We ran DFT-HSE06 on the (101) surface of PdAg4Zn5 (P4/mmm) (12.1 Å film) and found that its calculated band gap is 0.0 eV.

When a (101) film of Ga2ZrSc2 (about 12 Å thick (on the ordered crystal's own axes), with Al for the outermost Ga) is calculated with DFT-r2SCAN, the calculated band gap is 0.0 eV.

We ran DFT-r2SCAN on the neutral C vacancy in Zr3C2 (R-3m, #166) (35-atom cell) and found that its mean outward shift of the defect site's first shell of neighbours is 0.076 Å and its largest shift of a host atom is 0.085 Å.

We ran DFT-HSE06 on Re substituting for Ta in beta-lithium orthotantalate (1 in 4) and found that its substitution energy is 5.8 eV.

When AlMo4Nb5 (P4/mmm, #123) is calculated with PET-OMat-S (machine-learned potential), the bulk modulus is 188 GPa.

We ran DFT-HSE06 on Pt substituting for Ni in NiRhSi2 (P4mm, #99) (1 in 8) and found that its substitution energy is -0.5 eV.

When a sheet of NbInO3 (R-3, #148) (2 layers) is calculated with DFT-HSE06, the electron affinity is 3.1 eV.

When a (100)-oriented InAuTe2 surface (P2_1, #4) (20.5 Å film) is calculated with DFT-PBEsol, the surface energy is 0.1 J/m².

We ran DD-RSH-CAM on SnZnCdSe4 (I-4, #82) and found that its calculated widest gap near the Fermi level is 2.170 eV and its calculated gap between filled and empty levels is 2.170 eV.

When a (100)-oriented gallium tantalate surface (Pna2_1, #33) (8.4 Å film) is calculated with DFT-r2SCAN, the mean distance to the nearest neighbour is 1.885 Å, the distance between the film's outermost nuclei is 7.613 Å and the shortest distance between two atoms is 1.829 Å.

When P substituting for S (site 1 of 3) in ordered GaTe0.25S0.75 (Cm, #8) (1 in 12) is calculated with vdW-DF3-opt1 (remark: doubtful: it includes the strain energy of another functional's geometry), the substitution energy is 1.5 eV.

We ran DFT-r2SCAN on the neutral Y vacancy (3-fold site) in AgPd2Y5 (Fmmm, #69) (32-atom cell, from the pure elements) and found that its defect formation energy is 1.9 eV.

We ran DFT-r2SCAN on a (110)-oriented AlZnCoRh surface (F-43m, #216) (4.1 Å film) and found that its work function is 4.5 eV.

When Mg3Zn4Se7 (R3m) is calculated with DFT-HSE06, the lattice constant a is 4.101 Å and the lattice constant c is 70.63 Å.

When InPt2SrSb (P2_1/m, #11) is calculated with HISS+SOC, the calculated band gap is 0.0 eV.

When α-zinc phosphide (P4_2/nmc, #137) is calculated with vdW-DF2 (remark: doubtful: it includes the strain energy of another functional's geometry), the energy of formation is -0.2 eV per atom. Measurements on Zn3P2 (P42/nmc) find a formation enthalpy of -159.1 kJ/mol (298 K).

When Ge substituting for P in Zn2PN3 (Cmc2_1, #36) (1 in 6) is calculated with r2SCAN+D3(BJ)-ATM, the substitution energy is 3.2 eV.

When Ga substituting for Si in V2Si2O7 (C2/m, #12) (1 in 6) is calculated with DFT-HSE06, the substitution energy is 4.0 eV.

When ferrous fluoride (Pbcn, #60) is calculated with DFT-HSE06 (remark: not the ground state), the largest spin moment on one atom is 3.627 μB. As measured, FeF2 (P42/mnm) has an ordered moment of 4 μB (for Fe, 23 K).

When Cd substituting for Ga in GaPt5P (P4/mmm, #123) (1 in 4) is calculated with DFT-HSE06, the density of states within about 0.4 eV of the Fermi level is 0.158 states/eV per atom.

When S substituting for As (site 2 of 3) in In5PAs3Sb (C2) (1 in 9) is calculated with DFT-HSE06, the calculated gap between filled and empty levels is 0.000 eV.

When Ga2InAl5Te4Se4 (Pm, #6) is calculated with r2SCAN+D3(BJ), the energy of formation is -0.5 eV per atom.

We ran evGW@r2SCAN on double perovskite MgBa2TeO6 and found that its calculated widest gap near the Fermi level is 4.970 eV and its calculated gap between filled and empty levels is 4.970 eV.

When a (11-20)-oriented VMoCr2N4 surface (P-6m2, #187) (6.9 Å film) is calculated with DFT-r2SCAN (remark: doubtful), the surface energy is 2.2 J/m².

When S substituting for Se in CuAlSeTe (I212121) (1 in 8) is calculated with DFT-r2SCAN, the substitution energy is -0.3 eV.

When a (010)-oriented CaBa2F6 surface (Immm, #71) (5.9 Å film) is calculated with r2SCAN+SOC, the ionization potential is 8.2 eV.

We ran WC on InGaAl4P6 (P1) (remark: doubtful) and found that its mean electron mass is 0.33 electron masses.

When Hf3Te (I-4) is calculated with optB86b-vdW, the density of states within about 0.4 eV of the Fermi level is 0.689 states/eV per atom.

We ran HISS on a (110)-oriented WSc surface (P4/nmm, #129) (9.1 Å film) and found that its density of states within about 0.2 eV of the Fermi level is 0.547 states/eV per atom.

When a (110)-oriented CuY3 surface (P4/mmm, #123) (9.8 Å film) is calculated with DFT-HSE06, the calculated band gap is 0.0 eV.

We ran MACE-MPA-0 (machine-learned potential) on the neutral Ge vacancy (next to 6 Co and 3 Mn) in CoMnGe (P31m, #157) (27-atom cell, from the pure elements) and found that its defect formation energy is 2.2 eV.

We ran DFT-r2SCAN on a (010)-oriented Bi2Pb2RbCs surface (Imm2, #44) (10.5 Å film) and found that its surface energy is 0.2 J/m².